First-principles data

ordered ZrTa0.5Nb0.5N2 (space group Pmm2) | r2SCAN meta-GGA | average DOS within approximately ±0.2 eV of the Fermi level 0.308 states/eV per atom